Simulation summary

zircon-type ZrSiO4, P–F complex (P_Si–F_O), charge 0, atom: F with 2 Zr at 2.08 to 2.22 Å and 2 O at 2.41 to 2.47 Å, part of the defect / r2SCAN / QTAIM atomic charge of F in the ground state: -0.76 e
bare Si0.5Ge0.5(100), with buckled dimers (p(2×2)), F atom (bonded to Si of the surface) of reacted WF6 (split into F5W (on Ge and Si) and F (on Si)), coverage 0.82 per nm² / r2SCAN on r2SCAN+rVV10 geometries (remark: one random arrangement of the alloy; other products may be lower) / atoms-in-molecules (AIM) charge on F in the ground state: -0.85 e